* TaBiO5 (Cc, monoclinic): DFT (r2SCAN) magnetic moment per atom 0.00 μB/atom
* Ce6SrO12 (R-3, rhombohedral): DFT (r2SCAN) magnetic moment per atom 0.11 μB/atom
* Zn4Ni15Fe (P-1, triclinic): DFT (r2SCAN) (remark: the magnetic order is undecided) magnetic moment per atom 0.62 μB/atom
* SiC2H4F4 (P-1, triclinic): r²SCAN+rVV10 magnetic moment per atom 0.00 μB/atom